DFT results

[SCAN0] Al4S4BrClI2 in P1, no. 1: computed energy band gap = 3.80 eV
[HSE06] HfSi2O6 in Cm, no. 8: computed energy band gap = 4.54 eV
[GW (G₀W₀@r2SCAN)] ZrAgIn in F-43m (remark: doubtful: the gap is so narrow that the bands may be crossed or inverted): computed energy band gap = 0.12 eV
[HSE06] MgAl2HfO6 in R3, no. 146: computed energy band gap = 7.00 eV
[HSE06] SrIrZn2 in R3m, -3% biaxial strain in the (0001) plane: computed energy band gap = 0.00 eV
[GFN1-xTB (tight binding)] PbTi2O5 in Pmmn, no. 59, P = 6 GPa: computed energy band gap = 1.41 eV
[PBEsol] ordered Ta0.5Nb0.5Mo3 in P4/mmm, no. 123: computed energy band gap = 0.00 eV
[PBE0] InGa2Al2P5 in R3m, no. 160: computed energy band gap = 2.59 eV
[DD-RSH-CAM] K2CdZnF6 in Fm-3m: computed energy band gap = 9.90 eV
[PBEsol] In5N2P2As in R3m, no. 160, +2.4% biaxial strain in (0001), no Poisson relaxation: computed energy band gap = 0.00 eV
[HSE06] arsenopyrite-type IrN2, -1.5% [100] uniaxial strain: computed energy band gap = 1.16 eV
[WC] SrRhAl6 in P4/mmm: computed energy band gap = 0.00 eV
[SCAN] CdZn2Te3 in P3m1, no. 156: computed energy band gap = 1.11 eV
[r2SCAN] SrMg2PtCd in I4mm, no. 107, lattice parameters set to SrMg2PtIn values: computed energy band gap = 0.00 eV
[HSE06] Sr6HfO8 in Fm-3m, no. 225: computed energy band gap = 5.12 eV
[OFR2] MgZrRu4 in F-43m, no. 216, +3% biaxial strain in (001), no Poisson relaxation: computed energy band gap = 0.00 eV
[r2SCAN] ZrAuAl in F-43m, no. 216, under biaxial strain of +1% in the (001) plane: computed energy band gap = 0.67 eV
[WC] ordered Zn0.5Hg0.5O in C2/c, no. 15, under biaxial strain of -3% in the (001) plane: computed energy band gap = 0.87 eV
[HSE06] ordered Cd0.4Hg0.6Te in I-4m2, no. 119: computed energy band gap = 0.47 eV
[CAM-B3LYP] AgIn2PSe2 in I-4m2, no. 119: computed energy band gap = 3.49 eV
[HSE06] MgPd5P in P4/mmm: computed energy band gap = 0.00 eV
[PBEsol] ScInS2 in R-3m, no. 166: computed energy band gap = 0.22 eV
[PBEsol] ordered Sn0.25Si0.75 in Cm, no. 8, lattice parameters set to GeSi3 values: computed energy band gap = 0.00 eV
[r2SCAN+D3(BJ)-ATM] YScO4 in Cm, no. 8, under biaxial strain of -1% in the (010) plane: computed energy band gap = 4.15 eV